| Crystal | Symmetry | Functional | Refractive index at 589 nm in a direction 28° from the a axis | n (E ∥ b, λ = 589 nm) | Refractive index (589 nm, 31° from c) |
|---|---|---|---|---|---|
| Na2CaPbCl8 | P2/m | r2SCAN+rVV10 shifted to the HSE06 gap | 1.90 | 2.11 | 2.15 |